{"formula": "RuWNiCuAl₄", "sg": "Fmm2", "xc": "HISS+SOC", "theoretical band gap [eV]": 0.00}
{"formula": "Sr₅AgZn₄", "sg": "P4/mmm", "case": "(110) facet, 8.1 Å film", "xc": "DFT-PBEsol", "theoretical band gap [eV]": 0.00}
{"formula": "Bi₃InS₆", "sg": "P2₁/m", "xc": "DFT-r2SCAN", "theoretical band gap [eV]": 0.95}
{"formula": "Ru4CoAl5", "sg": "P4/mmm", "xc": "DFT (LDA)", "theoretical band gap [eV]": 0.00}
{"formula": "AgLiCdSiS₄", "sg": "I-4", "xc": "optB86b-vdW", "theoretical band gap [eV]": 1.70}
{"formula": "CaY₄Rh₅", "sg": "P4/mmm", "case": "(110) facet, 4.8 Å film", "xc": "DFT-HSE06", "theoretical band gap [eV]": 0.00}
{"formula": "RuSbS", "sg": "P2₁", "xc": "DFT-r2SCAN", "theoretical band gap [eV]": 1.03}
{"formula": "CaIrIn₄", "sg": "Pmma", "xc": "DFT-HSE06", "theoretical band gap [eV]": 0.00}
{"formula": "CaNiO₃", "sg": "R-3c", "case": "(11-20) facet, 10.6 Å film", "xc": "DFT-HSE06", "theoretical band gap [eV]": 0.87}
{"formula": "V₇Co₆", "sg": "R-3m", "case": "(10-11) facet, 8.0 Å film", "xc": "DFT-HSE06", "theoretical band gap [eV]": 0.00}
{"formula": "Cd₂SeTe", "sg": "I-42d", "xc": "HSEsol", "theoretical band gap [eV]": 1.27}
{"formula": "CmPd3", "case": "(111) film, about 7 Å thick", "xc": "DFT-r2SCAN", "remark": "not the ground state", "theoretical band gap [eV]": 0.00}